Computed values

compound & symmetry & system & method & remark & result \\
\hline
monoclinic HfO$_2$ & - & point defect Pb$_\text{Hf}$, charge -1, spin 1/2, about C1 symmetry, nucleus: O with 2 Hf at 1.99 to 2.08 Å and 1 Pb at 2.16 Å, 2.16 Å from the atom with the most spin & DFT-HSE06 & this charge is never the stable one & isotropic part of the ¹⁷O hyperfine tensor -61.7 MHz; ¹⁷O anisotropic hfi parameter (A∥ − a)/2 -16.4 MHz; nuclear quadrupole coupling constant of ¹⁷O -1.97 MHz; asymmetry parameter of the electric-field-gradient (EFG) tensor 0.52; net spin within the atom's Voronoi cell 0.097 electrons; net s-electron spin within the atom's projector augmented-wave sphere 0.008 electrons \\
tetragonal TiSrO$_3$ & I4/mcm, #140 & vanadium-for-Ti substitution, charge -1, spin 1, about C1 symmetry, nucleus: O with 1 Ti at 1.93 Å, 1 V at 1.96 Å and 4 Sr at 2.68 to 2.81 Å, 1.96 Å from the atom with the most spin & DD-PBE0 on HSE06 geometries & some of the distortion may be the host's own & isotropic part of the ¹⁷O hyperfine tensor 3.20 MHz; ¹⁷O anisotropic hfi parameter (A∥ − a)/2 -1.66 MHz; nuclear quadrupole coupling constant of ¹⁷O -1.34 MHz; net spin within the atom's Voronoi cell 0.011 electrons \\
anatase TiO$_2$ & - & Al$_\text{Ti}$-H$_\text{i}$, charge +1, spin 1/2, about Cs symmetry, nucleus: O with 1 Al at 1.92 Å and 2 Ti at 2.08 to 2.35 Å, with the most spin & DD-PBE0 on HSE06 geometries & a lower, rearranged state exists & isotropic part of the ¹⁷O hyperfine tensor -44.3 MHz; ¹⁷O anisotropic hfi parameter (A∥ − a)/2 -125 MHz; nuclear quadrupole coupling constant of ¹⁷O -13.5 MHz; net spin within the atom's Voronoi cell 0.842 electrons \\
rutile SnO$_2$ & P4$_2$/mnm, #136 & point defect Cd$_\text{Sn}$, charge -1, spin 1/2, about C2h symmetry, nucleus: O with 2 Sn at 2.01 Å and 1 Cd at 2.16 Å, 3.05 Å from the atom with the most spin, mean of 2 alike & DFT-HSE06 & - & isotropic part of the ¹⁷O hyperfine tensor -23.8 MHz; ¹⁷O anisotropic hfi parameter (A∥ − a)/2 -15.1 MHz; nuclear quadrupole coupling constant of ¹⁷O 6.89 MHz; asymmetry parameter of the electric-field-gradient (EFG) tensor 0.12; net spin within the atom's Voronoi cell 0.089 electrons; net s-electron spin within the atom's projector augmented-wave sphere 0.004 electrons \\